Simulation summary

Calculations on Rh3Si4 (Pnma, orthorhombic) with DFT-PBEsol yield a plasma energy of 3.2 eV, a root mean square Fermi speed of 0.66 ×10⁶ m/s, a states of both spins at Fermi level of 0.12 per eV per atom, an electron phonon coupling lambda of 0.23, a transport electron phonon coupling of 0.26 and a phonon energy below which half of the transport coupling lies of 15 meV.

Calculations on Mo2CoB2 (Immm, orthorhombic) with DFT (r2SCAN) yield a plasma energy of 4.2 eV, a root mean square Fermi speed of 0.36 ×10⁶ m/s, a states of both spins at Fermi level of 0.54 per eV per atom, an electron phonon coupling lambda of 0.35, a transport electron phonon coupling of 0.39 and a phonon energy below which half of the transport coupling lies of 27 meV.

Calculations on Ca3Ni3Si2 (Pnma, orthorhombic) with DFT-PBEsol yield a plasma energy of 2.4 eV, a root mean square Fermi speed of 0.26 ×10⁶ m/s, a coupling weighted logarithmic mean phonon energy of 19 meV, a coupling weighted root mean square phonon energy of 22 meV, a lambda times mean square phonon energy of 130 meV² and a phonon energy below which half of lambda lies of 19 meV.

Calculations on EuGe2-type BaSi2 with DFT (r2SCAN) yield a plasma energy (a) of 3.7 eV and a plasma energy (c) of 2.9 eV.